Simulation summary

With HISS, we obtain for O vacancy near the amorphous Al2O3/amorphous SiO2 interface (1.7 Å from interface 1 in a-SiO2, coordinated by 2 Si) (remark: one site in one model; not converged with the cell's size; the same calculation in HSE06 missed its lab check) a transition level above valence band of amorphous Al2O3 (+2/0) of 3.37 eV.